DFT results

At the r²SCAN+rVV10 level, Ti14Sn2O3 (C2/m) (partner: Al(111), face: (0 0 1)) shows a work of adhesion to Al(111) (r2SCAN+rVV10) of 2.69 J m⁻².

According to dielectric-dependent PBE0, an a-Al0.7La0.3O1.5/GaN gate stack (remark: a learned potential made the glass) has a calculated Eg (insulator) of 6.49 eV.

At the r²SCAN+rVV10 level, P63/mmc MoS2(0001) on F-43m CdTe(111)A, fit 2 shows an interfacial work of separation of 0.321 J m⁻², a shortest interfacial contact distance of 3.21 Å and an interfacial dipole energy of -0.0615 eV.

At the r²SCAN+rVV10 level, rhombohedral CaSnF6(01-12) on SiC(111)B [F-43m] shows an interfacial work of separation of 1.58 J m⁻², a shortest interfacial contact distance of 1.78 Å and an interfacial dipole energy of 0.333 eV.